Simulation summary

Be2NiO3 [P42/mmc] / r2SCAN / mass per unit volume 4.45 g cm⁻³ / energy of cohesion 5.77 eV per atom